α-Al2O3(0001), hydroxylated, 15.3 bridging OH groups/nm², reaction O-H* + O-GaEt2* → (O)2GaEt* + C2H6 (later ligand exchange; following O-H* + GaEt3 → O-GaEt2* + C2H6; the grafted Ga is bonded to one O and one OH of the surface), 1.37 nm² cell by r2SCAN+rVV10 -> length of the new Ga-O bond in the product 1.83 Å
hexagonal wurtzite ZnO(0001) surface hydroxylated with 5.6 bridge-bonded OH per nm², reaction O-H* + GaCl3 → O-GaCl2* + HCl (first ligand exchange), 1.08 nm² cell by r2SCAN+rVV10 (remark: the polar slab has an unscreened field) -> length of the new Ga-O bond in the product 1.77 Å